Simulation summary

Na2SnS2Te in Imm2 was studied in PET-OMat-S (machine-learned potential), where its average volume per atom equals 33 Å³/atom.